DFT results

compound & system & method & remark & log10(r/s⁻¹) for barrier crossing per vacant site from the gas at 1 Torr and 25 °C & log10(r/s⁻¹) for barrier crossing per vacant site from the gas at 1 Torr and 250 °C & log10(r/s⁻¹) for barrier crossing per vacant site from the gas at 1 Torr and 600 °C & log10(k/s⁻¹) for barrier crossing from the adsorbed state at 25 °C \\
\hline
amorphous SiO2 with 4.1 × 10¹⁴ F atoms/cm² & etch step (*O)SiF3 + NF3(g) → *ONF2 + SiF4(g) (NF3 breaking the last Si-O back bond; once the site has reacted with 1 HF), Si center with bond distances of 1.56, 1.57 and 1.57 Å to F and 1.61 Å to O before reaction, 1.61 Å bond cleaved, 1.45 nm² simulation cell & transition-state theory on HSE06-D3(BJ)//r²SCAN+rVV10 & r2SCAN+rVV10 missed its lab check on barriers; a lower path may exist; one patch of a glass that a learned potential made; one site of one small amorphous model; the surface is metastable, as it has a lower form & -38.9 & -21.5 & -12.1 & -30.1 \\